* rhombohedral Al₇As₂Sb₅ (R3m): DFT (PBEsol) electron effective mass 0.10 m₀
* tetragonal Al₂In₂PSb₃ (P4̄m2): GAM (remark: doubtful: the gap is so narrow that the bands may be inverted) electron effective mass 0.03 m₀
* trigonal Sn₃TiC₄ (P3m1): DFT (r2SCAN) electron effective mass 0.67 m₀
* CaReF6 (R-3): DFT (PBEsol) (remark: doubtful) electron effective mass 3.29 m₀
* monoclinic Cd₂ZnMgTeSe₃ (Cm): PBEsol+D3(BJ) electron effective mass 0.09 m₀
* cubic RhMgKH₆ (F4̄3m): r2SCAN+SOC electron effective mass 0.54 m₀
* half-Heusler PtHfGe: DFT (r2SCAN) electron effective mass 1.01 m₀
* monoclinic Zn₄Cd₂S₂TeSe₃ (C2): DFT (PBEsol) electron effective mass 0.09 m₀
* chalcopyrite lithium gallium diselenide: hybrid DFT (HSE06) electron effective mass 0.26 m₀
* cubic IrMgNaH₆ (F4̄3m): DFT (r2SCAN) electron effective mass 0.49 m₀
* rhombohedral Li₂KSb (R3m): DFT (LDA) electron effective mass 0.16 m₀
* rhombohedral AuBa₂As (R3̄m): DFT (r2SCAN) electron effective mass 0.31 m₀